With HSE06, we obtain for a single gold atom adsorbed on a suspended SnO monolayer (remark: the defect holds the carrier little better than the perfect sheet does; such values missed their lab check) a (+/2+) charge transition level above the VBM of -0.47 eV, a (+/2+) charge transition level below the CBM of 4.46 eV, an ε(+2/+1) vs. vacuum of -6.57 eV, a (2−/−) charge transition level above the VBM of 4.45 eV, a (2−/−) charge transition level below the CBM of -0.46 eV and an ε(-1/-2) vs. vacuum of -1.65 eV.

With r2SCAN+rVV10 + spin-orbit coupling, we obtain for free-standing single layer of 1T-ZrSe2 with one adsorbed selenium atom (remark: such values missed their lab check) a (0/2+) charge transition level above the VBM of -0.50 eV, a (0/2+) charge transition level below the CBM of 1.19 eV, an ε(+2/0) vs. vacuum of -6.34 eV, a (2−/0) charge transition level above the VBM of 0.86 eV, a (2−/0) charge transition level below the CBM of -0.17 eV and an ε(0/-2) vs. vacuum of -4.97 eV.

With HSE06, we obtain for one N atom replacing one O atom in amorphous In-Ga-Zn oxide (In:Ga:Zn atomic ratio 2:1:1) (O site, d(Ga–O) = 1.86, 1.90 Å and d(In–O) = 2.05 Å in the defect-free cell) (remark: a learned potential made the glass; not checked against measurements, and a related check on crystals missed; one site in one model) a (−/+) charge transition level above the VBM of 1.78 eV.

With HSE06, we obtain for In(Si) in β-Si3N4 (remark: a charge may not be stable; a lower state may be missing; the carriers may be the host's own; the host's gap may be too narrow; not checked against measurements) a (3−/−) charge transition level above the VBM of 5.47 eV and a (3−/−) charge transition level below the CBM of 0.30 eV.

Calculations on the (V(Zr)–Cl(O)) defect complex in monoclinic ZrO2 (P2_1/c) (energetically preferred configuration in each charge state) with HSE06 (remark: its two charges lie on unlike sites or axes; not checked against measurements) yield a (3−/−) charge transition level above the VBM of 2.06 eV, a pressure coefficient of ε(-1/-3) − EV of 20 meV/GPa and a pressure coefficient of EC − ε(-1/-3) of -24 meV/GPa.

Calculations on Pd on Hf's site in monoclinic HfO2 (P21/c) with G0W0 from r2SCAN + r2SCAN relaxation energies (remark: less sure for a partly filled d or f shell; the host's gap may be too narrow; not converged with the cell's size; not checked against measurements) yield a (3−/2−) charge transition level above the VBM of 4.45 eV.

Calculations on zirconium ad-atom on a single freestanding sheet of 2H-phase MoS2 with r2SCAN+rVV10 + spin-orbit coupling (remark: such values missed their lab check) yield a (+/2+) charge transition level above the VBM of 0.16 eV, a (+/2+) charge transition level below the CBM of 1.57 eV and an ε(+2/+1) vs. vacuum of -5.97 eV.

Calculations on one excess Mg atom in hydrogenated a-SiCN at 39 at.% H (mean over the most stable site of each cell) with r²SCAN (remark: not checked against measurements; the glass is a bond-switching model) yield a (0/2+) charge transition level above the VBM of 1.18 eV.